When GaAs0.75P0.25 (alloy) is measured, the refractive index is 3.21 (polycrystal, at 2070 nm, 87 K, Se- or Te-doped, n~1e18 cm-3). When unstrained GaP0.25As0.75 (alloy) is measured, the electronic permittivity is 10.087 (single crystal, 87 K, infrared optical measurement). DFT (PBEsol) predicts that Ga4PAs3 (space group P-4m2) (on the lattice of Al4PAs3) (remark: doubtful) has a relative permittivity ε_r (electronic contribution, averaged over directions) of 14.25 and a long-wavelength refractive index n_∞ averaged over polarisation directions of 3.775.